Computed values

Formula & Space group & Case & Method & Result \\
\hline
orthorhombic Ca$_{2}$IrPdZn & Imm2 & - & r2SCAN & states at Fermi level with spin-orbit coupling 0.35 per eV per atom \\
tetragonal CuGa$_{5}$Te$_{8}$ & P$\bar{4}$2m & at a temperature of 300 K & r2SCAN+rVV10 & lattice thermal conductivity (a) 5.1 W/(m K); lattice thermal conductivity (b) 5.1 W/(m K); lattice thermal conductivity (c) 4.0 W/(m K) \\